Simulation summary

HSE12s gives Fe1 P1 Se1 in #14 a theoretical maximum gap around the Fermi energy of 0.688 eV.

DD-RSH-CAM predicts that a neutral F vacancy in KBPO4F in Cc (48-atom cell) (remark: doubtful) has a theoretical maximum gap around the Fermi energy of 5.705 eV.

PBE0-1/3 gives chalcopyrite copper aluminum ditelluride a theoretical maximum gap around the Fermi energy of 3.423 eV and a theoretical highest occupied to lowest unoccupied eigenvalue gap of 3.423 eV. Experimentally, it has a band gap of 2.06 eV (chalcopyrite, 300 K).

revM06 predicts that HfPt2S2Se4 in P3m1 has a theoretical maximum gap around the Fermi energy of 2.120 eV and a theoretical highest occupied to lowest unoccupied eigenvalue gap of 2.120 eV.